First-principles data

NiSn$_{2}$P$_{3}$ (space group Cm, No. 8)
functional: PET-OMat-S (machine-learned potential)
volume per atom: 22.4 A^3/atom

Ru$_{3}$RhCo$_{3}$ (space group R3m, No. 160)
functional: DFT-PBEsol
volume per atom: 12.2 A^3/atom

Cu$_{4}$ZnCdAl$_{2}$Te$_{8}$ (space group Amm2, No. 38), biaxially strained by -1% in the (001) plane
functional: DFT-r2SCAN
volume per atom: 27.6 A^3/atom

VNbO$_{4}$ (space group P$\bar{4}$m2, No. 115)
functional: PET-OMat-S (machine-learned potential)
volume per atom: 10.5 A^3/atom

Hg$_{3}$S$_{2}$Te (space group Cc, No. 9), chemically ordered, P1
functional: DFT-PBEsol
remark: doubtful: it relaxed to a cell whose proportions differ from the given one's by over 8%
volume per atom: 28.3 A^3/atom

Cd$_{2}$Zn$_{2}$Se$_{3}$Te (space group C2, No. 5), biaxially strained by -1% in the (001) plane
functional: PET-MAD-S 1.6 (machine-learned potential)
volume per atom: 26.8 A^3/atom

Hf$_{3}$Zr$_{6}$Ti$_{3}$Fe$_{2}$Se$_{4}$ (space group P31m, No. 157), 1.5 GPa
functional: r2SCAN+rVV10
volume per atom: 18.0 A^3/atom

Co2 Mn2 Y1 (space group I4/mmm, no. 139), +0.5% isotropic strain within the (110) plane
functional: DFT-r2SCAN
remark: doubtful
volume per atom: 15.6 A^3/atom

Cd2SiGeO6 (space group R-3), R-3 order with 0% unlike pairs
functional: MACE-MPA-0+D3(BJ) (machine-learned potential)
volume per atom: 11.0 A^3/atom

GaAl$_{3}$SbPAs$_{2}$ (space group Imm2, No. 44), Imm2 chemical order, 50% hetero-pairs
functional: DFT-PBEsol
volume per atom: 23.6 A^3/atom

In2SnS (space group I-42d), +4.5% biaxial strain in the (001) plane
functional: DFT-r2SCAN
volume per atom: 32.1 A^3/atom

Mg4CuGa (space group I422), +1.6% biaxial strain in the (110) plane
functional: DFT-r2SCAN
volume per atom: 19.2 A^3/atom